NiAs-type AlP (space group P63/mmc), -0.75% biaxial strain in the (11-20) plane | WC | D(E) averaged from about 0.2 eV below to about 0.2 eV above E_F 0.152 states/eV per atom | mean Fermi speed 6.426 10⁵ m/s
S1 Sc2 Te2 (space group Cm, no. 8) | DFT-r2SCAN (remark: doubtful: the gap is so narrow that the bands may be inverted) | average electron effective mass 0.60 m_e
Mn1 S1 Te1 (space group F-43m, no. 216) | PBEsol0 | V/N 18.0 A^3/atom
Se1 Te1 Tl1 Y1 (space group P-6m2, no. 187) | BEEF-vdW (remark: without LO-TO splitting) | top zone-centre optical mode 200 cm^-1
K1 S2 Sc1 Se2 Si1 (space group P2₁, no. 4) | mBJ (remark: doubtful) | average electron effective mass 1.99 m_e
Ge1 Se1 Ta2 Te1 (space group P3m1, no. 156) | r2SCAN+D3(BJ) | V/N 22.2 A^3/atom
CaYPd2As2 (space group P-3m1) | PBEsol+SOC | calculated energy gap 0.00 eV
S2 Sc1 Sr1 (space group Imma, no. 74), C2/m order | AM05 (remark: doubtful: it includes the strain energy of another functional's geometry) | ΔE relative to the R-3m configuration 75.95 meV per atom